Calculated properties

Q: What does r2SCAN give for cubic Al₃Co₄Si₄ (space group I4̄3m)?
A: The calculated band gap is 0.0 eV.

Q: What does B3PW91 give for triclinic As₂SnSe₅ (space group P1)?
A: The calculated minimum direct energy gap is 2.235 eV.